Simulation summary

Compound, Symmetry, System, Theory, Remark, Result
NiSi2 (nickel silicide), Fm-3m, substitutional tungsten impurity at the silicon site (W_Si), DFT-PBEsol, not checked against measurements; the real crystal may never be dilute in its defects, "formation energy relative to the most stable W site in the extreme Ni-rich limit, where a native defect has zero formation energy 0.78 eV; formation energy relative to the most stable W site in the extreme Si-rich limit, where a native defect has zero formation energy 2.50 eV; defect formation energy relative to the lowest-energy W site, with chemical potentials halfway between their extremes 1.43 eV"
intermetallic Al3Sc, Pm-3m, substitutional tungsten impurity at the scandium site (W_Sc), DFT (r2SCAN), not checked against measurements, "formation energy relative to the most stable W site in the extreme Al-rich limit, where a native defect has zero formation energy 0.00 eV; formation energy relative to the most stable W site in the extreme Sc-rich limit, where a native defect has zero formation energy 1.90 eV; defect formation energy relative to the lowest-energy W site, with chemical potentials halfway between their extremes 0.17 eV"
CoSi2 (cobalt silicide), Fm-3m, tungsten in an interstitial position (W_i), RPBE, not checked against measurements, "formation energy relative to the most stable W site in the extreme Co-rich limit, where a native defect has zero formation energy 0.15 eV; formation energy relative to the most stable W site in the extreme Si-rich limit, where a native defect has zero formation energy 0.00 eV; defect formation energy relative to the lowest-energy W site, with chemical potentials halfway between their extremes 0.00 eV"
TiSi2, Cmcm, "W on Si's site, the 4c Si site whose nearest neighbor is Si at 2.38 Å", DFT-PBEsol, not checked against measurements, "formation energy relative to the most stable W site in the extreme Ti-rich limit, where a native defect has zero formation energy 0.00 eV; formation energy relative to the most stable W site in the extreme Si-rich limit, where a native defect has zero formation energy 3.53 eV; defect formation energy relative to the lowest-energy W site, with chemical potentials halfway between their extremes 1.64 eV"
ZrSi2 (zirconium silicide), Cmcm, "off-center W on the Si site, the 4c Si site whose nearest neighbor is Si at 2.39 Å", DFT-PBEsol, not checked against measurements, "formation energy relative to the most stable W site in the extreme Zr-rich limit, where a native defect has zero formation energy 0.00 eV; formation energy relative to the most stable W site in the extreme Si-rich limit, where a native defect has zero formation energy 4.13 eV; defect formation energy relative to the lowest-energy W site, with chemical potentials halfway between their extremes 1.40 eV"
PtSi (platinum silicide), Pnma, substitutional tungsten impurity at the platinum site (W_Pt), DFT-PBEsol, "not checked against measurements; the crystal distorts easily, so it may depend on the cell", "formation energy relative to the most stable W site in the extreme Pt-rich limit, where a native defect has zero formation energy 0.00 eV; formation energy relative to the most stable W site in the extreme Si-rich limit, where a native defect has zero formation energy 0.00 eV; defect formation energy relative to the lowest-energy W site, with chemical potentials halfway between their extremes 0.00 eV"
intermetallic RuAl, Pm-3m, substitutional tungsten impurity at the ruthenium site (W_Ru), DFT-PBEsol, not checked against measurements, "formation energy relative to the most stable W site in the extreme Ru-rich limit, where a native defect has zero formation energy 3.31 eV; formation energy relative to the most stable W site in the extreme Al-rich limit, where a native defect has zero formation energy 1.03 eV; defect formation energy relative to the lowest-energy W site, with chemical potentials halfway between their extremes 2.17 eV"
intermetallic Al3Ti, I4/mmm, "substitutional tungsten impurity at the aluminum site (W_Al), the 2b Al site, D022 structure", RPBE, not checked against measurements, "formation energy relative to the most stable W site in the extreme Al-rich limit, where a native defect has zero formation energy 2.58 eV; formation energy relative to the most stable W site in the extreme Ti-rich limit, where a native defect has zero formation energy 0.18 eV; defect formation energy relative to the lowest-energy W site, with chemical potentials halfway between their extremes 1.38 eV"